{"formula": "ordered Mg0.25Cd0.75TiN2", "sg": "P1, #1", "xc": "DFT (PBEsol)", "energy of formation [eV per atom]": -0.9}
{"formula": "Mg4PdAl", "sg": "I422", "case": "(100) surface, 6.7 Å film", "xc": "r2SCAN+rVV10", "remark": "doubtful: it includes the strain energy of another functional's geometry", "surface energy [J/m²]": 1.1}